First-principles data

## BaCa2Sn(001) surface [Cmcm], 9.0 Å thin film
r²SCAN+SOC results
E_vac − EF: 2.41 eV

## InAl2NP2 [Imm2]
GGA-PBEsol results
B0: 100 GPa